Q: What does GGA-PBEsol give for the (11-20) face of MgS4Zn3 [P3m1] (3.8 Å thick)?
A: The ionization potential is 6.42 eV.

Q: What does r2SCAN+rVV10 give for a 2D sheet of Sb2Te3 [R-3m] (3L)?
A: The CBM depth below vacuum is 4.30 eV.